When the (110) face of Sr3Rh4Ga4 intermetallic in I-43m, #217 is calculated with RPBE, the adsorption energy of whole N2 in RPBE is -0.54 eV. We ran RPBE on the (210) surface of MoNiB2 in Pnma and found that its adsorption energy of whole N2 in RPBE is -0.40 eV. We ran RPBE on the (110) face of Zr2TcIn intermetallic in Fm-3m, #225 and found that its adsorption energy of whole N2 in RPBE is -1.36 eV. We ran RPBE on the (0001) face of lithium copper phosphide (Li2CuP) in P63/mmc, #194 and found that its adsorption energy of whole N2 in RPBE is -0.17 eV. We ran RPBE on the (100) face of gadolinium indium nitride (Gd3InN) in Pm-3m, #221 and found that its adsorption energy of whole N2 in RPBE is -1.70 eV. We ran RPBE on the (001) face of barium tin oxide (Ba6SnO2) in C2/m, #12 and found that its adsorption energy of whole N2 in RPBE is -0.92 eV. When the (112) surface of LaCu2Sn2 in P4/nmm is calculated with RPBE, the adsorption energy of whole N2 in RPBE is -0.14 eV. When the (131) face of ZrGa2 intermetallic in Cmmm, #65 is calculated with RPBE, the adsorption energy of whole N2 in RPBE is -0.44 eV. We ran RPBE on the (0001) face of lanthanum iridium chloride (La4Ir2Cl) in R-3m, #166 and found that its adsorption energy of whole N2 in RPBE is -0.17 eV. When the (100) surface of Y4GeSe3 in I4/mmm is calculated with RPBE, the adsorption energy of whole N2 in RPBE is -0.24 eV. We ran RPBE on the (100) surface of antiperovskite Sc3InN in Pm-3m and found that its adsorption energy of whole N2 in RPBE is -3.00 eV. When the (10-10) face of hexagonal Mn3Sn is calculated with RPBE, the adsorption energy of whole N2 in RPBE is -0.38 eV. We ran RPBE on the (001) face of Y3RhGa3 intermetallic in Cmcm, #63 and found that its adsorption energy of whole N2 in RPBE is -0.48 eV. We ran RPBE on the (112) surface of Y2Ge5 in Pmmn and found that its adsorption energy of whole N2 in RPBE is -0.24 eV. When the (211) face of hafnium gallium silicide (Hf4GaSi) in P4/mcc, #124 is calculated with RPBE, the adsorption energy of whole N2 in RPBE is -3.19 eV.